{"formula": "a free-standing (-111) film of 5 cation layers cut from monoclinic (P21/c) ZrO2", "case": "with 2 H2O taken up on each face per 44 Å² cell", "xc": "r²SCAN+rVV10", "remark": "not checked against measurements", "ECoN in cation layer 1 from the surface (mean of both sides)": 6.5, "ECoN in cation layer 2 from the surface (mean of both sides)": 6.7, "ECoN in cation layer 3 from the surface (mean of both sides)": 6.7}
{"formula": "Pca2_1 Hf0.5Zr0.5O2 (001) slab in vacuum (6 cation layers)", "case": "P ∥ c, alternating Hf/Zr planes, 1 H2O(ads) per face and 1 H⁺ moved (P+ face → P− face) per 26 Å²", "xc": "r²SCAN+rVV10", "remark": "not checked against measurements", "effective coordination number in cation layer 1, counted from the positively polarized surface": 5.5, "effective coordination number in cation layer 2, counted from the positively polarized surface": 6.8, "effective coordination number in cation layer 3, counted from the positively polarized surface": 6.8, "effective coordination number in cation layer 4, counted from the positively polarized surface": 6.8, "effective coordination number in cation layer 5, counted from the positively polarized surface": 6.7, "effective coordination number in cation layer 6, counted from the positively polarized surface": 6.3}